At the DFT-r2SCAN level, a neutral O vacancy in InAlO3 in R3c (O-rich) shows an E_form of 5.23 eV.